Calculated properties

| Formula | Case | Method | Remark | Log10 of the rate constant in cm³ molecule⁻¹ s⁻¹ (100 °C, high-pressure limit) | Log10 of the rate constant in cm³ molecule⁻¹ s⁻¹ (200 °C, high-pressure limit) | Log10 of the rate constant in cm³ molecule⁻¹ s⁻¹ (300 °C, high-pressure limit) | Log10 of the rate constant in cm³ molecule⁻¹ s⁻¹ (400 °C, high-pressure limit) |
|---|---|---|---|---|---|---|---|
| gas-phase reaction Ti(N(CH3)2)4 + cyclo[NHSiH2NHSiH2] → Ti(cyclo[NSiH2NHSiH2])(N(CH3)2)3 + HN(CH3)2 | second reactant: a molecular model of a silazane ring of two Si; surface modeled: silicon nitride | transition-state theory with Eckart tunneling on PW6B95-D3(BJ)//ωB97X-D3(BJ) | not checked against measurements; a structure keeps a stray imaginary mode | -20.6 | -19.7 | -19.0 | -18.5 |
| bimolecular gas-phase exchange NbI5 + SiH2Cl2 → NbClI4 + SiH2ClI | - | transition-state theory with Eckart tunneling on PBE0-D3(BJ)//ωB97X-D3(BJ) | not checked against measurements | -24.7 | -22.8 | -21.5 | -20.5 |
| gas-phase oxidative addition MoCp(CO)(NO) + HCl → MoHCpCl(CO)(NO) | - | transition-state theory with Eckart tunneling on ωB97M-V//ωB97X-D3(BJ) (ωB97X-V for some structures) | this method missed its lab check on rates; in ωB97M-V at 300 °C it's limited by collisions, so only an upper bound; overstated, as the saddle lies below the reactants; may be far slower at low pressure | -9.4 | -9.4 | -9.3 | -9.3 |
| gas-phase silyl group transfer between Al(CH3)2Cl and SiH4 producing Al(SiH3)(CH3)Cl and CH4 | - | transition-state theory with Eckart tunneling on r2SCAN-D4//ωB97X-D3(BJ) | not checked against measurements | -28.9 | -25.6 | -23.4 | -21.7 |
| SiCl4 + H2O → SiCl3OH + HCl (gas-phase protonolysis) | - | transition-state theory with Eckart tunneling on PW6B95-D3(BJ)//ωB97X-D3(BJ) | the same calculation in ωB97M-V missed its lab check on rates | -25.4 | -22.7 | -20.9 | -19.6 |
| the gas-phase protolysis WF6 + HCOOH → W(HCOO)F5 + HF | - | transition-state theory with Eckart tunneling on PBE0-D3(BJ)//ωB97X-D3(BJ) (ωB97X-V for some structures) | the same calculation in ωB97M-V missed its lab check on rates | -22.7 | -20.9 | -19.7 | -18.8 |
| bimolecular gas-phase addition step HI + MoO2I2 → MoO(OH)I3 | - | transition-state theory with Eckart tunneling on CCSD(T)//ωB97X-D3(BJ) | not checked against measurements; part of the path wasn't followed, so the barrier may be higher; may be far slower at low pressure; its basis overbinds saddles with such heavy atoms, so the barrier is probably too low | -21.9 | -20.3 | -19.2 | -18.3 |
| gas-phase reaction WCl5 + Si(OH)(OSiH3)3 → W(OH)Cl4 + SiCl(OSiH3)3 | second reactant: a molecular model of a lone silanol; surface modeled: silica | transition-state theory with Eckart tunneling on r2SCAN-D4//ωB97X-D3(BJ) | not checked against measurements; strong spin-orbit coupling is left out | -22.2 | -21.2 | -20.5 | -20.0 |
| bimolecular gas-phase exchange MoF6 + BCl3 → MoClF5 + BCl2F | - | transition-state theory with Eckart tunneling on PW6B95-D3(BJ)//ωB97X-D3(BJ) | not checked against measurements | -23.5 | -21.5 | -20.2 | -19.3 |
| gas-phase silyl group transfer between TaF5 and SiHCl3 producing Ta(SiCl3)F4 and HF | - | transition-state theory with Eckart tunneling on CCSD(T)//ωB97X-D3(BJ) | not checked against measurements; its basis overbinds saddles with such heavy atoms, so the barrier is probably too low | -40.6 | -35.1 | -31.6 | -29.0 |
| the gas-phase insertion SiCl(CH3)3 + SiH2 → CH3SiH2SiCl(CH3)CH3 | - | transition-state theory with Eckart tunneling on PBE0-D3(BJ)//ωB97X-D3(BJ) | the same calculation in ωB97M-V missed its lab check on rates; may be far slower at low pressure | -15.7 | -15.4 | -15.1 | -14.9 |
| gas-phase addition Ta((CH3)3CN)(N(CH3)2)3 + BH3 → TaH(BH2NC(CH3)3)(N(CH3)2)3 | - | transition-state theory with Eckart tunneling on ωB97M-V//ωB97X-D3(BJ) | not checked against measurements; in ωB97M-V at 300 °C it's limited by collisions, so only an upper bound; part of the path wasn't followed, so the barrier may be higher; overstated, as the saddle lies below the reactants; may be far slower at low pressure; the pair may be trapped as a complex | -9.2 | -9.2 | -9.1 | -9.1 |
| bimolecular gas-phase exchange BCl3 + Al(C2H5)3 → BCl2CH2CH3 + Al(C2H5)2Cl | - | transition-state theory with Eckart tunneling on PBE0-D3(BJ)//ωB97X-D3(BJ) | not checked against measurements; overstated, as the saddle lies below the reactants | -14.9 | -14.9 | -14.9 | -14.9 |
| abstraction reaction SiBr4 + SiCl3 → SiBr3 + SiBrCl3 in the gas phase | - | transition-state theory with Eckart tunneling on PBE0-D3(BJ)//ωB97X-D3(BJ) | - | -16.7 | -16.2 | -15.9 | -15.7 |
| protolytic ligand substitution of TiBr4(g) with CH3CH(CH3)OH(g) that produces Ti(CH3CH(CH3)O)Br3(g) and releases HBr(g) | - | transition-state theory with Eckart tunneling on PBE0-D3(BJ)//ωB97X-D3(BJ) | the same calculation in ωB97M-V missed its lab check on rates | -15.7 | -15.5 | -15.4 | -15.3 |
| gas-phase reaction HfCl4 + SiH3NHSiH3 → Hf(N(SiH3)2)Cl3 + HCl | second reactant: a molecular model of an imide bridge; surface modeled: silicon nitride | transition-state theory with Eckart tunneling on PBE0-D3(BJ)//ωB97X-D3(BJ) | not checked against measurements; another of the model's groups binds in the highest saddle, which may lie too low | -23.2 | -21.5 | -20.3 | -19.4 |